Q: What does DFT-r2SCAN give for an extra F atom in amorphous TiSi (mean over cells) (remark: not checked against measurements; a saddle's energy may be too low, if the glass itself settled; a learned potential made the glass)?
A: The zero-point correction to the activation energy of permeation (from F2 gas) is 0.00 eV.

Task: estimate the DFT-r2SCAN result for an extra O atom in amorphous Ti35Si22N43 (mean over cells) (remark: not checked against measurements; a learned potential made the glass).
Answer: zero-point correction to the activation energy of permeation (from triplet O2 gas) 0.01 eV